Task: estimate the rev-vdW-DF2 result for adsorbed Al(CH3)3 on Pt(111) (remark: a bond is so stretched that an adsorbate may be little more than its pieces).
Answer: closest Al(ads)–Pt(surf) contact 2.38 Å, closest C(ads)–Pt(surf) contact 2.12 Å and length of the Al–C bond in the adsorbed state 1.95 Å